{"compound": "LiGeF3", "space_group": "R3m", "method": "HSE06 with spin-orbit coupling", "minimum direct gap minus fundamental gap from HSE06 with spin-orbit coupling [eV]": 0.32, "HSE06 band gap reduction due to spin-orbit coupling [eV]": 0.00}
{"compound": "MoF3", "space_group": "R-3c", "method": "r2SCAN+U", "MFP above which phonons contribute half of κL at room temperature from the Boltzmann transport equation with r²SCAN+U [nm]": 24.4, "relative weight of four-phonon processes in the scattering of heat-conducting phonons at room temperature (r2SCAN+U Boltzmann transport) [%]": 11.5}
{"compound": "GaAl2P3", "space_group": "P3m1", "method": "HSE", "calculated VBM–CBM gap [eV]": 2.2}
{"compound": "In8Se", "space_group": "I4/mmm", "method": "HSE", "calculated VBM–CBM gap [eV]": 0.0}
{"compound": "(105) Cu6ZnFe2Ge3S12 surface", "space_group": "I-4", "method": "r²SCAN", "remark": "may be polar", "surface energy γ [J/m^2]": 0.6}
{"compound": "L21 Ni2MnAl", "method": "r2SCAN+DMFT at 600 K with a fixed double counting, paramagnetic, from the conductivity under 0.5 eV", "effective plasma frequency ωp from the DMFT optical spectral weight below 0.5 eV [eV]": 4.36}
{"compound": "MgCd2Se3", "space_group": "Cc", "method": "r²SCAN", "heat of formation [eV atom⁻¹]": -1.0}
{"compound": "wurtzite-derived Zn3MoN4", "method": "r²SCAN", "heat of formation [eV atom⁻¹]": -0.4}
{"compound": "RbNbCl6", "space_group": "C2/c", "method": "DD-r2SCANH with spin-orbit coupling", "minimum direct energy gap less the fundamental gap with the dielectric-dependent hybrid DD-r²SCANH [eV]": 0.04}
{"compound": "SrBi2Ta2O9", "space_group": "I4/mmm", "method": "r²SCAN", "calculated VBM–CBM gap [eV]": 2.7, "expt.": "SrBi2Ta2O9 (Cmc21): band gap 3.94 eV (photoconductivity)"}
{"compound": "antipovite (Cu5O2(PO4)2)", "system": "temperature: 300", "method": "r2SCAN+U", "remark": "without scattering by spins", "largest eigenvalue of κ_lat (r2SCAN+U, phonon BTE, T = 300 K) [W m⁻¹ K⁻¹]": 1.94, "orientation-averaged κph at room temperature with all elements monoisotopic (Boltzmann transport, r2SCAN with a Hubbard U correction) [W m⁻¹ K⁻¹]": 1.47, "lattice thermal conductivity along the a axis at room temperature from the Boltzmann transport equation with r2SCAN+U [W m⁻¹ K⁻¹]": 1.57, "r2SCAN+U phonon thermal conductivity in the b direction at room temperature from the Boltzmann transport equation [W m⁻¹ K⁻¹]": 1.51, "κL along c at room temperature (r2SCAN+U, phonon BTE) [W m⁻¹ K⁻¹]": 1.46}
{"compound": "(010) CdAlSbTe surface", "space_group": "Pca21", "method": "r²SCAN", "surface energy γ [J/m^2]": 0.2}